Calculated properties

formula  symmetry  system  method  min. optical phonon freq. at Γ (imag. as negative) [cm-1]
MgCd2SSe2  Cm  -  DFT (PBEsol)  46.61
HgMn2GeO6  R3  -  PET-OMat-S (machine-learned potential)  65.86
Cs2VBr4I2  I4/mmm  -  SevenNet-l3i5 (machine-learned potential)  24.87
C16H8N2  P-1  -  PET-OMat-S+D3(BJ) (machine-learned potential)  57.80
C9H11NO3  P1  -  PET-MAD-S 1.6+D3(BJ) (machine-learned potential)  83.66
Co4AgCu  Amm2  -  DFT (PBEsol)  118.8
Hg6S2SeTe3  P3m1  -  Stillinger-Weber (force field)  20.17
Fe3Ni7  C2/m  -  MEAM (force field)  140.0
Zr4WMn5  P4/mmm  -  DFT (PBEsol)  42.31
HgBeS2  R3m  -  PET-OMAD-S (machine-learned potential)  63.67
C26H17I2NO4  P-1  -  SevenNet-l3i5+D3(BJ) (machine-learned potential)  20.39
C2Cl16Si6  P-1  pressurized to 4.5 GPa  PET-MAD-S 1.6+D3(BJ) (machine-learned potential)  45.20
Co2FeB2  P4/mbm  -  SevenNet-0 (machine-learned potential)  87.24
La2Cu6Ga  P-3m1  -  PET-MAD-S 1.6 (machine-learned potential)  54.80
Zr2BiSb3  Fmm2  -  MACE-MPA-0 (machine-learned potential)  28.10
SrYF5  P4/mmm  -  SevenNet-0+D3(BJ) (machine-learned potential)  67.97
CuGa2Te4  P-42m  -  PET-OMAD-S (machine-learned potential)  55.77
C10H18Br2N4S2Sn  P-1  pressurized to 1 GPa  r²SCAN+D3(BJ)  43.72
Ni2SiGe  Fm-3m  pressurized to 4 GPa  DFT (PBEsol)  136.2
Ru3Te2  R32  -  DFT (PBEsol)  -57.38
MgTiRh4Zn2  P4/mmm  -  PET-OMAD-S (machine-learned potential)  102.6
BeCdSi2As4  I-4  -  MACE-MPA-0 (machine-learned potential)  68.50
Sr6SnO8  Fm-3m  -  rigid-ion Morse (force field)  77.52
NbCr6Mo  P4/mmm  -  SevenNet-l3i5 (machine-learned potential)  137.3
IrTl2PO8  Cmmm  -  MACE-MPA-0 (machine-learned potential)  -38.90
GdInS2  R-3m  -  r2SCAN meta-GGA  38.52
Ti2ZnGa  P4/mmm  -  PET-OMat-S (machine-learned potential)  146.5
Nb4Pt3Rh  Pmmm  -  PET-OMat-S (machine-learned potential)  89.49
Ti3AsO2  P-3m1  -  HISS  119.1
Sr4CdS5  I4/m  -  PET-MAD-S 1.6 (machine-learned potential)  -55.92
C6H22Br4N2Sn  P-1  -  PET-MAD-S 1.6+D3(BJ) (machine-learned potential)  34.80
C5H10CdN4O4S2  P2_12_12_1  -  CHGNet 0.3.0+D3(BJ) (machine-learned potential)  21.21